[r2SCAN meta-GGA] Ta4Nb5 (P-3m1): E_f = 0.00 eV/atom
[r2SCAN meta-GGA] tetragonal TmZrSb (#139): unscreened Drude ħω_p = 3.46 eV, minimum unscreened ħω_p over polarizations = 2.75 eV, lowest bulk plasmon energy = 16.35 eV, solar energy absorption of an opaque layer = 50 %, visible transmittance T_vis at a film thickness of 10 nm = 33 %, width of the photon-energy range with hyperbolic dispersion = 0.00 eV